First-principles data

| Formula | Space group | System | Functional | Remark | Result | measured |
|---|---|---|---|---|---|---|
| YHBrI | P63mc | - | r2SCAN+D3(BJ) | - | formation enthalpy -1.75 eV/atom | - |
| diindium trioxide (In2O3) | C2/m | -3% uniaxial strain along [100] | PBE0 | - | calculated energy band gap 2.92 eV | unstrained In2O3 (phase not stated): optical gap 3.7 eV (direct) |
| CdZn4S4Te | R3m | - | DFT-LDA | doubtful: the gap is so narrow that the bands may be crossed or inverted | calculated smallest direct gap 0.045 eV | - |
| Mg2Hg2Se3Te | R3m | +2% biaxial strain in the (11-20) plane | GGA-PBEsol | - | lowest Γ-point phonon frequency excluding acoustic modes (imaginary reported as negative) 19.21 cm-1 | - |
| ZrSn2S3Se3 | P3m1 | +1.5% uniaxial strain along [11-20], other dimensions held | DFT-LDA | - | calculated smallest direct gap 1.013 eV | - |
| YAgO2 | P63/mmc | at 8 GPa | GGA-PBEsol | - | total (electronic + ionic) dielectric constant 10.0 | - |
| LaYAl2 | Amm2 | - | GGA-PBEsol | - | Poisson's ratio (Voigt–Reuss–Hill average) 0.307; polycrystalline longitudinal elastic wave velocity v_l 4.364 km s⁻¹; polycrystalline transverse sound velocity 2.302 km s⁻¹; Debye characteristic temperature from elastic data 256.5 K | - |
| Sc6AlGaN2 | Fm-3m | - | rSCAN | - | average DOS within approximately ±0.4 eV of the Fermi level 0.433 states/eV per atom | - |
| HfMo3N4 | Pm-3m | - | r²SCAN | - | volume per atom 10.5 Å³ per atom | - |
| Ge2MnSe4 | R-3m | - | r2SCAN+rVV10 | - | magnetization M 0.51 Bohr magnetons per atom | - |
| Mn3Si | P63/mmc | - | HSE | not the ground state | average DOS within approximately ±0.2 eV of the Fermi level 0.528 states/eV per atom; spin polarization around the Fermi energy -50.84 %; largest on-site spin moment 4.117 μB | Mn3Si (DO3, Fm-3m): ordered moment 1.72 μB (for Mn, B site) |
| SrCa2PbTe2Se2 | P2/m | - | PET-MAD-S 1.6 (machine-learned potential) | - | B_0 43 GPa | - |
| B3PAsSb | Imm2 | - | WC | - | formation enthalpy 0.05 eV/atom | - |
| MgYTeSe | Cm | - | MACE-MPA-0 (machine-learned potential) | - | highest zone-center phonon frequency of the computed cell 187.2 cm-1 | - |
| SO2Cl2 | Fdd2 | at 2 GPa | r2SCAN+D3(BJ) | - | volume per atom 18.6 Å³ per atom | - |
| AgAl3As2Te2 | P-4m2 | +0.8% biaxial strain in the (100) plane | PET-OMAD-S (machine-learned potential) | - | strain-induced change in total energy 1.081 meV per atom; mean in-plane stress (negative in compression) 0.823 GPa | - |